Computed values

At the LDA level, Cu substituting for Ge in α-GeSe (space group Pnma) (1 in 16) (remark: doubtful: it includes the strain energy of another functional's geometry) shows a substitutional energy of 0.78 eV.
At the r2SCAN+SOC level, an Au dopant on an Ag site (AuAg) (next to 11 Ag and 1 Al) in Ag6Al (space group C2/m) (1 in 24) shows a substitutional energy of -0.29 eV.
At the SevenNet-l3i5 (machine-learned potential) level, a Br dopant on a P site (BrP) (site 2 of 5) in BeP2 (space group C2/c) (1 in 32) shows a substitutional energy of 1.16 eV.
According to HSE06, a W dopant on a Ti site (WTi) in HfTiZn2 (space group P4/mmm) (1 in 8) (remark: doubtful: it includes the strain energy of another functional's geometry) has a substitutional energy of 2.00 eV.
At the rev-vdW-DF2 level, a Zn dopant on a Si site (ZnSi) (4-fold site) in La2TiRh4Si3 (space group C222) (1 in 9) (remark: doubtful: it includes the strain energy of another functional's geometry) shows a substitutional energy of 1.14 eV.
At the AM05 level, an In dopant on a Zn site (InZn) (site 2 of 2) in BeZnTe2 (space group Cm) (1 in 8) (remark: doubtful: it includes the strain energy of another functional's geometry) shows a substitutional energy of 1.48 eV.
At the r2SCAN+rVV10 level, a Sb dopant on an Al site (SbAl) in D0c Pt3Al (1 in 8) (remark: doubtful) shows a substitutional energy of 2.03 eV.
According to r2SCAN+D3(BJ), As substituting for S (site 1 of 5) in 15R-ZnS (space group R3m) (1 in 15) has a substitutional energy of 2.92 eV.
At the PBEsol level, Al substituting for Ni (site 2 of 2) in Sc4CoNi3 (space group P4/mmm) (1 in 12) shows a substitutional energy of 0.36 eV.
At the r2SCAN+SOC level, P substituting for Te (next to 3 Ag and 3 Sb) in Ag4GeSb3Te8 (space group R-3m) (1 in 16) (remark: doubtful: it includes the strain energy of another functional's geometry) shows a substitutional energy of 0.68 eV.
At the r2SCAN level, a Zr dopant on a Ta site (ZrTa) (site 2 of 2) in TaNb3P4 (space group Cm) (1 in 4) shows a substitutional energy of -0.38 eV.
According to LDA, Sb substituting for Si (site 5 of 5) in Sn3Si5C6Ge2 (space group P1) (1 in 10) (remark: doubtful: it includes the strain energy of another functional's geometry) has a substitutional energy of 1.58 eV.